First-principles data

When an In atom (bonded to 5 O; 3.66 Å from the defect) at interstitial H (charge -1; as a hydroxyl; nearest metals Zn at 2.4 Å, In at 2.7 Å, In at 2.8 Å, Zn at 2.9 Å and In at 2.9 Å) in low-density a-InGaZnO<sub>4</sub> (ρ = 4.75 g/cm³) is calculated with DFT (r2SCAN) (remark: such values missed their lab check, which had only other elements; a learned potential made the glass; metals trap two of the electrons, and in HSE06 such forms are almost never as stable as charge +1; includes a lasting rearrangement of the glass), the C_Q(¹¹⁵In) is 220 MHz and the asymmetry η<sub>Q</sub> of the quadrupole coupling tensor is 0.49.